DFT results

Zr₂TiNi₄P₄ [#6] by r2SCAN meta-GGA => C44 110 GPa, C55 77.7 GPa, C66 103 GPa, C15 -11.8 GPa, C25 7.5 GPa, C35 -19.5 GPa
lanthanum tritelluride (LaTe₃) [#63] by r²SCAN+rVV10 => C44 14.3 GPa, C55 51.6 GPa, C66 14.1 GPa
Ba₂YTe₃ [#12] by r²SCAN+rVV10 => C46 16.5 GPa
BiMgO₃ [#146] by r2SCAN meta-GGA => C15 -11.4 GPa
magnesium iron hexahydride (Mg₂FeH₆) [#225] by r2SCAN meta-GGA => C11 182 GPa, C12 36.9 GPa, C44 63.7 GPa
Ta₂VF₁₂ [#2] by r²SCAN+U+rVV10 => C45 0.4 GPa, C46 -0.3 GPa, C56 -5.9 GPa
AgCu2AsTe4 [I-42m] by r²SCAN+rVV10 => C11 71.9 GPa, C12 49.8 GPa, C13 47.6 GPa, C33 68.1 GPa, C44 25.4 GPa, C66 28.8 GPa
La₂Ga₂Al [#12] by r2SCAN meta-GGA => C46 1.4 GPa
ZnHfF6 [Fm-3m] by r2SCAN meta-GGA => C11 195 GPa, C12 40.4 GPa, C44 18.4 GPa
Sc₆IrAs₂ [#189] by r2SCAN meta-GGA => C11 144 GPa, C12 75.0 GPa, C13 65.0 GPa, C33 134 GPa, C44 62.1 GPa
CsRbSnS₃ [#12] by r²SCAN+rVV10 => C11 32.8 GPa, C12 5.6 GPa, C13 15.6 GPa, C22 39.1 GPa, C23 6.4 GPa, C33 39.3 GPa
Sc2Mo4Al3C3 [Cmcm] by r2SCAN meta-GGA => C11 280 GPa, C12 82.2 GPa, C13 117 GPa, C22 317 GPa, C23 108 GPa, C33 311 GPa